DFT results

* 3C-SiC (F-43m, cubic), Zn incorporated on the Si sublattice (Zn$_\text{Si}$), 3C, charge state -1, S = 1/2, approx. C_3v symmetry: r2SCAN on HSE06 geometries integrated spin density summed over all C sites 0.89 electrons, integrated spin density summed over all Si sites 0.04 electrons, integrated spin density summed over all Zn sites 0.08 electrons